[MS2] GeSi5 in P3m1, +2.25% biaxial strain in the (0001) plane, other dimensions held: E_strained − E_unstrained = 15.37 meV per atom, mean in-plane stress (negative in compression) = 5.096 GPa
[GGA-PBEsol] AsIn3Sb2 in No. 119, under biaxial strain of +1.5% in the (100) plane: E_strained − E_unstrained = 3.870 meV per atom, mean in-plane stress (negative in compression) = 1.287 GPa
[MACE-MPA-0 (machine-learned potential)] AgAuNi2 in No. 25, -3% axial strain in the [100] direction: E_strained − E_unstrained = 6.517 meV per atom, applied uniaxial stress (σ > 0 for tension) = -5.165 GPa
[PET-OMAD-S (machine-learned potential)] Sn2Ge5Si in Pm, +3% uniaxial strain along [100]: E_strained − E_unstrained = 5.487 meV per atom, applied uniaxial stress (σ > 0 for tension) = 2.305 GPa